DFT results

## Co7Ni2 in P-31m
PBEsol results
density of electronic states g(E) within roughly 0.4 eV on either side of the Fermi level: 1.096 states/eV per atom
spin polarization near the Fermi level: -60.59 %
maximum site-projected spin moment: 1.734 μ_B

## (010)-oriented Ta3O7F surface in Cmmm, 10.7 Å thin film
HSE06 results
specific surface energy: 1.2 J m-2

## Zr5Ni4Al in P4/m, Sc-for-Zr substitution (4-fold site), 1 out of 15
r²SCAN results
length of lattice vector a: 7.176 angstrom
c lattice constant: 3.304 angstrom
⟨d_NN⟩ (dopant site, 4-fold coordination): 2.792 angstrom
per-atom volume change ΔV/V_0: 0.047 %

## Ru3CoAl4 in I4/mmm, (100) surface, 6.2 Å film
PBEsol results
calculated band gap: 0.0 eV

## Cu3Sn in P63/mmc, Ni-for-Cu substitution, 1 out of 18
r²SCAN results
length of lattice vector a: 5.497 angstrom
c lattice constant: 4.262 angstrom
⟨d_NN⟩ (dopant site, 12-fold coordination): 2.679 angstrom
per-atom volume change ΔV/V_0: -0.667 %

## Pt8In in I4/mmm, (100) surface, 16.8 Å film
r²SCAN results
workfunction: 5.2 eV

## Fe5Ge3 in P63/mcm, Co-for-Fe substitution (8-fold site), 1 out of 20
PBEsol results
substitutional energy: -0.1 eV

## V4InC2As in P-6m2
PET-OMat-S (machine-learned potential) results
lowest zone-centre optic mode frequency (negative when imaginary): 80.81 cm^-1

## Ca6Mg2O in Fm-3m, N-for-O substitution, 1 out of 4
r²SCAN results
length of lattice vector a: 10.26 angstrom
⟨d_NN⟩ (dopant site, 6-fold coordination): 2.429 angstrom
per-atom volume change ΔV/V_0: 0.613 %

## SrGeF in R-3m
PBEsol results
atomic volume: 21 Å3/atom

## (110)-oriented Ti3WRu2 surface in P4/mmm, 6.5 Å thin film
HSE06 results
workfunction: 4.6 eV

## ordered Hf0.75Ti0.25O2 in Immm
SevenNet-l3i5 (machine-learned potential) results
G_VRH: 95.46 GPa
polycrystalline Young's modulus (Hill): 249.0 GPa
enthalpy of mixing ΔH_mix from the P42/mnm end members TiO2 and HfO2: 17.51 meV per atom
Poisson's ratio (Voigt–Reuss–Hill average): 0.304
longitudinal sound speed in the polycrystalline material: 6.488 km/s
isotropic aggregate V_S: 3.441 km/s